crystal & symmetry & functional & remark & alloy formation enthalpy from the P4/nmm parent compounds AcSBr and AcSeBr [meV/atom] \\
\hline
Ac4Se3SBr4 & I-42m & r²SCAN-L & doubtful: it includes the strain energy of another functional's geometry & 3.804 \\
Ac2SeSBr2 & P-4m2 & HSE06 & doubtful: it includes the strain energy of another functional's geometry & 11.03 \\